Calculated properties

InAl11 (Amm2) by DFT-r2SCAN => DOS near EF (about ±0.4 eV) 0.371 states/eV per atom